| formula | case | method | remark | transition level ε(-/0) measured from the VBM [eV] | transition level ε(-/0) measured down from the CBM [eV] |
|---|---|---|---|---|---|
| monoclinic hafnia | carbon interstitial, spin magnetic moments of 0 and 1 μB in charge states 0 and -1, respectively, metastable in charge state 0 | HISS | one charge is never the lowest (negative U); this method missed its lab check | 4.35 | 2.22 |